We ran rev-vdW-DF2 on CH3CH2OH* → CH3CHOH* + H* on Rh(111) precovered with 1.3 hfac nm⁻² (1.57 nm² cell, hfac: hexafluoroacetylacetonate) (remark: this method missed its lab check on clean surfaces' barriers; the clean surface's cell may differ in width) and found that its transition-state energy relative to that on the clean surface, both referenced to the gas phase is -0.34 eV.

We ran RPBE//rev-vdW-DF2 on the reaction (CH3)2NNH2* → N(CH3)2* + NH2* on Ir(111) precovered with 1.9 (EtCp) per nm² (1.61 nm² cell) (remark: the clean surface's cell may differ in width) and found that its transition-state energy relative to that on the clean surface, both referenced to the gas phase is 0.59 eV.

When the reaction CH3CH2OH* → CH3CH2O* + H* on Mo(110) precovered with 8.9 Cl per nm² (1.12 nm² cell) is calculated with rev-vdW-DF2 (remark: this method missed its lab check on clean surfaces' barriers; it binds differently on the clean surface), the transition-state energy relative to that on the clean surface, both referenced to the gas phase is 1.19 eV.

When the reaction HCOOH* → HCO* + OH* on Ru(0001) precovered with 1.3 chd per nm² (1.59 nm² cell, chd: 1,3-cyclohexadiene) is calculated with optB88-vdW//rev-vdW-DF2 (remark: the same calculation in rev-vdW-DF2 missed its lab check on clean surfaces' barriers; the search may have missed a lower arrangement of the layer; the clean surface's cell may differ in width), the transition-state energy relative to that on the clean surface, both referenced to the gas phase is -0.08 eV.